the step (CH3)3CNH2* → CH3C(CH2)(CH3)NH2* + H* on DMPD-precovered Ru(0001) (1.3 DMPD/nm²) (1.59 nm² cell, dmpd: 2,4-dimethylpentadienyl) was studied in r2SCAN+rVV10//rev-vdW-DF2 (remark: the same calculation in rev-vdW-DF2 missed its lab check on clean surfaces' barriers; the clean surface's cell may differ in width), where its ΔEa,app (covered − clean), with gas-phase reference states equals 0.32 eV.